Simulation summary

- SrCaZr2O6 in I-42m, on the lattice of SrCaTi2O6: PBEsol mean distance to the closest neighbouring atom 2.056 angstrom, mean bond length between the Zr site and its 6 nearest neighbours 1.991 angstrom
- CsNa3S2 in No. 12, with the lattice vectors of CsAg3S2: PBEsol mean distance to the closest neighbouring atom 2.691 angstrom, mean distance between the Na site and its first-shell neighbors 2.864 angstrom